Within r²SCAN, the (031) surface of NiSi2P3 (space group Imm2) (ending in P over 2 P) is found to have an electron work function of 5.43 eV.
The (102) surface plane of Ga4CuPtSc2 (space group Amm2) (outermost layer Sc, subsurface Ga) was studied in r²SCAN, where its electron work function equals 3.88 eV.
The (001) surface plane of Mo3Y2Si4 (space group P21/c) (outermost layer a half-occupied layer of Mo, subsurface Y) was studied in r²SCAN, where its electron work function equals 3.43 eV.
The (001) surface plane of tetragonal CuSrO2 (outermost layer a half-occupied layer of Sr, subsurface CuO2) was studied in r²SCAN, where its electron work function equals 1.07 eV.
The (110) surface of Hf4ZrN5 (space group I4/m) (ending in HfN over HfN and HfN) was studied in r²SCAN, where its electron work function equals 2.74 eV.
The (101) surface plane of HgHf2 (space group I4/mmm) (outermost layer Hf, subsurface Hg) was studied in r²SCAN, where its electron work function equals 3.47 eV.
Within r²SCAN, the (10-2) surface plane of CaP4 (space group P21/c) (outermost layer P, subsurface P and Ca) is found to have an electron work function of 4.05 eV.
The (101) surface plane of Cu2Bi2O2TeSe (space group P4mm) (outermost layer Se, subsurface Cu) was studied in r²SCAN, where its electron work function equals 4.38 eV.
The (001) surface plane of InPd2Ca2 (space group C2/c) (outermost layer Ca, subsurface 2 Pd) was studied in r²SCAN, where its electron work function equals 2.61 eV.
The (110) surface plane of Pd2Zr (space group I4/mmm) (outermost layer Pd2Zr, subsurface Pd2Zr) was studied in r²SCAN, where its electron work function equals 4.07 eV.
The (100) surface of PdPtZn (space group Pm) (ending in half a plane of Pd over Zn and Pt) was studied in r²SCAN, where its electron work function equals 4.72 eV.
Within r²SCAN, the (100) surface plane of AgZr2Mg (space group P4mm) (outermost layer MgZr, subsurface ZrAg) is found to have an electron work function of 3.28 eV.
Within r²SCAN, the (101) surface plane of orthorhombic Sr2Si (outermost layer Sr, subsurface SrSi) is found to have an electron work function of 2.23 eV.
Within r²SCAN, the (121) surface plane of Mn4BaO8 (space group I4/m) (outermost layer 3 O, subsurface Mn) is found to have an electron work function of 4.24 eV.
The (10-11) surface plane of NiAs-type CrSb (outermost layer a half-occupied layer of Cr, subsurface Sb) was studied in r²SCAN, where its electron work function equals 4.14 eV.
The (110) surface plane of L12 Rh3Zr (outermost layer 2 Rh, subsurface ZrRh) was studied in r²SCAN, where its electron work function equals 4.37 eV.